Measurements on SnWO4 (β, P213) find a band gap of 2.7 eV (approximate). When orthorhombic SnWO4 (Pnna) is calculated with DFT-HSE06, the theoretical minimum vertical gap between the valence and conduction bands is 1.99 eV.
When orthorhombic ScRuGe2 (Pbam) is calculated with DFT-r2SCAN, the heat of formation is -0.69 eV atom⁻¹.
When orthorhombic Sc2NiSi (Amm2) is calculated with r2SCAN, for its lowest face, the surface formation energy per unit area is 1.09 J/m² and the WF is 3.25 eV.
We ran vdW-DF-cx on monoclinic Hf8PTe7Se32 (C2/m) and found that its net magnetic moment μ is 0.00 μB/atom.
When InAsTe3 (P3m1) is calculated with r2SCAN+rVV10, the net magnetic moment μ is 0.00 μB/atom.
We ran DFT-r2SCAN on rhombohedral CaCu3Se3 (R-3) and found that its K_0 is 56 GPa.
When monoclinic LaTaN3 (P2_1/c) is calculated with r2SCAN, harmonic, the min ω_opt(Γ) (r2SCAN, < 0 if imaginary) is 50 cm⁻¹, the maximum Γ-point phonon frequency ω_max (r²SCAN, no non-analytic term correction) is 898 cm⁻¹, the softest cell-doubling zone-boundary phonon in r2SCAN (imaginary frequencies given as negative) is 57 cm⁻¹, the r²SCAN minimum phonon frequency (negative if imaginary, otherwise set to 0) is 0 cm⁻¹, the highest lattice vibrational frequency from the r2SCAN meta-GGA is 898 cm⁻¹ and the phonon DOS centroid (r2SCAN) is 349 cm⁻¹.
When a dilute solid solution of silver in hexagonal Ti4AlC3 (P6_3/mmc) is calculated with DFT-r2SCAN, the silver heat of solution is 0.95 eV, the silver solution energy E_sol at saturation is 0.95 eV and the change in supercell volume due to one Ag atom is 1.8 Å^3.
When CaGd4O7 (P-1) is calculated with DFT-HSE06, the theoretical band gap E_g is 5.30 eV.
We ran an optimally tuned hybrid (PBE-based) on monoclinic AgMg2InSe4 (Cm) and found that its SR exact-exchange weight from optimal tuning is 33.3 % and its Wannier spread Ω of the orbital used for tuning is 2.39 Å².
We ran r2SCAN, with faces that a learned potential relaxed and DFT didn't on monoclinic TlC4N4H2 (C2/c) and found that its formation energy of a 5 nm nanoparticle from MLIP-relaxed slabs (no DFT relaxation) is 0.169 eV atom⁻¹.
We ran DFT-r2SCAN on rhombohedral BaMg12Au6 (R-3m) and found that its heat of formation is -0.48 eV atom⁻¹.
When triclinic Sr24NbW7O48 (P-1) is calculated with r2SCANh (remark: the magnetic order is undecided), the maximum atomic magnetic moment μ_max is 0.25 Bohr magnetons and the saturation magnetisation μ_0M_s is 0.01 T.
When orthorhombic La2Al3Si (Pmm2) is calculated with DFT-r2SCAN, the crystal density is 4.39 g/cm3, the energy relative to competing phases is 8 meV per atom, the E_coh is 4.52 eV atom⁻¹ and the DOS at the Fermi level is 0.39 per eV per atom.
We ran DFT-r2SCAN on orthorhombic Sm3GaO6 (Cmc2_1) and found that its crystal density is 7.19 g/cm3 and its energy relative to competing phases is -17 meV per atom.
When the (101) surface of Ruddlesden-Popper Sr3Fe2O6 (I4/mmm) is calculated with DFT-r2SCAN, the surface formation energy is 0.91 J/m².